Simulation summary

When CH3NCH adsorbed on Al/Cu-terminated θ-CuAl2(101) is calculated with rev-vdW-DF2, the shortest C–Al bond length between adsorbate and surface is 2.02 Å, the shortest C–Cu bond length between adsorbate and surface is 2.15 Å, the shortest N–Al bond length between adsorbate and surface is 1.93 Å, the d(C–H) in the adsorbate is 1.10 Å and the longest C-N bond length in the adsorbate is 1.47 Å.

When HCHO* on Al-terminated D0₂₃ (tI16) ZrAl3(110) is calculated with rev-vdW-DF2, the shortest C–Al bond length between adsorbate and surface is 2.03 Å, the shortest O–Al bond length between adsorbate and surface is 1.73 Å, the d(C–H) in the adsorbate is 1.11 Å and the d(C–O) in the adsorbate is 1.43 Å.

When cyclo[C(CH2CH3)CH2CH2CH2CH2]* on Al-terminated NiAl(100) is calculated with rev-vdW-DF2, the shortest C–Al bond length between adsorbate and surface is 2.07 Å and the maximum C-C bond length within the adsorbate is 1.56 Å.

When CH3C(CH2)NC(CH2)NC(CH3)CH3* on Al/Cu-terminated η2-CuAl(001), Miller indices in the b < c < a setting is calculated with rev-vdW-DF2, the shortest C–Al bond length between adsorbate and surface is 2.10 Å, the shortest N–Al bond length between adsorbate and surface is 1.97 Å, the shortest C–Cu bond length between adsorbate and surface is 2.20 Å, the maximum C-C bond length within the adsorbate is 1.55 Å and the longest C-N bond length in the adsorbate is 1.48 Å.